Computed values

Compound, Space group, System, Theory, WF [eV]
GaCoGe (100), P2₁/m, spin-paired calculation, r²SCAN, 4.63